Computed values

Formula; Case; Theory; Remark; Result
near-interface N DB (backed by 2 Si) in the SiO₂/Si₃N₄ stack; 2.8 Å into the amorphous Si3N4 from interface 2, total charge 0, reaction: N-H → bare N + H on a nearby anion; HSE06 + transition-state theory with a kT/h prefactor; "one path at one site in one model; not checked against measurements"; "log10 of the ZPE-corrected forward rate constant in s⁻¹ at 125 °C -5.3; log10 of the ZPE-corrected forward rate constant in s⁻¹ at 400 °C 2.4"
MgO (magnesium oxide); F_O-F_O associate, charge +1, spin 1/2, about D2h symmetry, nucleus: O with 6 Mg at 2.02 to 2.14 Å, 2.02 Å from the atom with the most spin, mean of 4 alike; HSE; this charge is never the stable one; "¹⁷O A-tensor eigenvalue of smallest magnitude -21.8 MHz; ¹⁷O HFC principal value A_ii (second largest in magnitude) -21.8 MHz; oxygen-17 hyperfine interaction tensor eigenvalue farthest from zero -23.6 MHz; core-polarization contribution to the ¹⁷O isotropic hyperfine coupling constant -0.19 MHz"
formation of V(SiH₃O)(SiH₃)Cl₃ from VOCl₃ and Si₂H₆ via gas-phase addition; -; transition-state theory with Eckart tunneling on ωB97M-V//ωB97X-D3(BJ); "not checked against measurements; may be far slower at low pressure"; "log₁₀ of the rate coefficient in cm³ molecule⁻¹ s⁻¹ at 100 °C in the high-pressure limit -31.2; log₁₀ of the rate coefficient in cm³ molecule⁻¹ s⁻¹ at 200 °C in the high-pressure limit -27.8; log₁₀ of the rate coefficient in cm³ molecule⁻¹ s⁻¹ at 300 °C in the high-pressure limit -25.6; log₁₀ of the rate coefficient in cm³ molecule⁻¹ s⁻¹ at 400 °C in the high-pressure limit -24.0"
bixbyite indium oxide; S_O, charge 0, C1 symmetry, local vibrational mode: the only one, mainly a stretch of In-S, in a phonon gap; RPBE at r2SCAN's lattice; "its lab check passed, but had no case like this; may lie within the host's longitudinal optical band"; harmonic wavenumber 273 cm⁻¹
fully H-covered Ge(111) surface (one terminal H per first-layer Ge); "band of the rock of CH3 bonded to N (the 2nd highest in wavenumber of 3 such; 3 modes per cell) at the reacting site after the step Ge-H* + Hf(NMe2)4 → Ge-Hf(NMe2)3* + HNMe2, 1.2 nm² cell"; r2SCAN+rVV10; the product may have lower forms; "lowest harmonic frequency in the band 1144 cm⁻¹; harmonic wave number of the uppermost mode in the band 1149 cm⁻¹"
monoclinic hafnium oxide; Se_O, charge +3, spin 1/2, on the O site with 3 Hf at a mean 2.08 Å, about C1 symmetry, nucleus: O with 4 Hf at 2.12 to 2.39 Å, 3.14 Å from the atom with the most spin; HSE; this charge is never the stable one; p-orbital spin population in the atom's PAW sphere 0.021 electrons
InGaZnO₄ in the amorphous phase; "In atom (bonded to 6 O; to 5 O without the defect; 2.79 Å from the defect) at an O vacancy holding two H (charge 0; as one H on metal and a hydroxyl; the missing O was bonded to 3 In; nearest metals In at 2.0 Å, In at 2.2 Å, In at 2.3 Å, Zn at 3.0 Å and In at 3.2 Å)"; HSE06 on r2SCAN geometries; "such values missed their lab check, which had only other elements; a learned potential made the glass; includes a lasting rearrangement of the glass; the sign means little, as η is near 1"; quadrupole coupling constant C_Q of ¹¹⁵In 199 MHz
elementary step SiH₂Cl₂* → SiH₂Cl* + Cl* on the Co/Si-terminated CoSi(100) surface precovered by 2.6 acac nm⁻²; 1.56 nm² cell, acac: acetylacetonate; rev-vdW-DF2; "this method missed its lab check on clean surfaces' barriers; the barrier may be too low, as DFT didn't follow the whole path"; "reverse activation barrier from the separately adsorbed products 1.41 eV; saddle-point energy with respect to the gaseous reactant 0.43 eV"